First-principles data

| crystal | symmetry | functional | formation energy [eV per atom] |
|---|---|---|---|
| AgSr2Sb | R-3m | MACE-MPA-0 (machine-learned potential) | -0.7 |
| RuAl5 | I4/mcm | SevenNet-l3i5 (machine-learned potential) | -0.4 |